First-principles data

crystal, symmetry, functional, density of states within about 0.4 eV of the Fermi level [states/eV per atom]
InAg2Au3, P-6m2, PBEsol+D3(BJ), 0.310